DFT results

[B2GP-PLYP-D3(BJ)//ωB97X-D3(BJ)] e + CrOBr₃ → Br + CrOBr₂+ + 2e (dissociative ionization, gas phase) (remark: not checked against measurements; spin-contaminated): thermochemical reaction threshold ΔE(0 K) = 12.08 eV
[CCSD(T)//ωB97X-D3(BJ)] the gas-phase dissociative electron attachment e⁻ + SiOI2 → SiOI + I⁻ (remark: not checked against measurements): thermochemical reaction threshold ΔE(0 K) = -0.30 eV
[ωB97M-V//ωB97X-D3(BJ)] the gas-phase ion-pair formation e⁻ + Ir(thd)(CO) → Ir(thd)⁻ + CO⁺ + e⁻, thd: 2,2,6,6-tetramethyl-3,5-heptanedionato (remark: not checked against measurements; a ground state's spin is unsure): thermochemical reaction threshold ΔE(0 K) = 16.51 eV
[ωB97M-V//ωB97X-D3(BJ)] loss of Cl⁻ from FeCl(CO)₃ on gas-phase electron attachment to leave neutral Fe(CO)₃ (remark: not checked against measurements; a ground state's spin is unsure): thermochemical reaction threshold ΔE(0 K) = 0.07 eV
[B2GP-PLYP-D3(BJ)//ωB97X-D3(BJ)] gas-phase dissociative electron attachment e⁻ + NiH(dmap) → Ni(dmap)⁻ + H, dmap: 1-dimethylamino-2-propoxo (remark: not checked against measurements; a ground state's spin is unsure; an electronic state is unsure): thermochemical reaction threshold ΔE(0 K) = 2.86 eV
[PBE0-D3(BJ)//ωB97X-D3(BJ)] e + MoSCl₄ → Cl + MoSCl₃+ + 2e (dissociative ionization, gas phase) (remark: not checked against measurements): thermochemical reaction threshold ΔE(0 K) = 10.40 eV
[B2GP-PLYP-D3(BJ)//ωB97X-D3(BJ)] gas-phase dissociative electron attachment e⁻ + InH3(NHMe2) → InH2(NHMe2) + H⁻ (remark: not checked against measurements): thermochemical reaction threshold ΔE(0 K) = 2.60 eV
[PBE0-D3(BJ)//ωB97X-D3(BJ)] dissociative ionization of gaseous AsH(NH₂) into As(NH₂) + H⁺ + 2 e⁻ by electron impact (remark: not checked against measurements; a ground state's spin is unsure): thermochemical reaction threshold ΔE(0 K) = 16.47 eV
[PBE0-D3(BJ)//ωB97X-D3(BJ)] gas-phase electron-impact dissociative ionization SrBr + e⁻ → Br⁺ + Sr + 2e⁻ (remark: not checked against measurements): thermochemical reaction threshold ΔE(0 K) = 15.52 eV
[B2GP-PLYP-D3(BJ)//ωB97X-D3(BJ)] gas-phase DEA channel SiH₃(CH=CH2) + e⁻ → C₂H₃⁻ + SiH₃ (remark: not checked against measurements): thermochemical reaction threshold ΔE(0 K) = 3.46 eV
[ωB97M-V//ωB97X-D3(BJ)] dissociative electron capture by gaseous TaO₂F to give TaO₂⁻ and atomic fluorine (remark: not checked against measurements): thermochemical reaction threshold ΔE(0 K) = 3.75 eV
[ωB97M-V//ωB97X-D3(BJ)] e + SnH₂(C₂H₄) → H + SnH(C₂H₄)+ + 2e (dissociative ionization, gas phase) (remark: not checked against measurements): thermochemical reaction threshold ΔE(0 K) = 9.17 eV
[ωB97M-V//ωB97X-D3(BJ)] gas-phase dissociative ionization e⁻ + Ge(SMe)4 → Ge(SMe)3⁺ + SMe + 2 e⁻ (remark: not checked against measurements): thermochemical reaction threshold ΔE(0 K) = 9.36 eV
[r²SCAN-D4//ωB97X-D3(BJ)] gas-phase dissociative electron attachment e⁻ + InEtCl → InCl + C2H5⁻ (remark: not checked against measurements): thermochemical reaction threshold ΔE(0 K) = 0.87 eV
[B2GP-PLYP-D3(BJ)//ωB97X-D3(BJ)] gas-phase ion-pair formation e⁻ + Ru(OMe) → Ru⁺ + OCH3⁻ + e⁻ (remark: not checked against measurements; an atom's spin-orbit lowering may be too small): thermochemical reaction threshold ΔE(0 K) = 8.44 eV
[ωB97M-V//ωB97X-D3(BJ)] dissociative electron capture by gaseous SiCl₃Br to give SiCl₂Br⁻ and atomic chlorine (remark: not checked against measurements): thermochemical reaction threshold ΔE(0 K) = 1.58 eV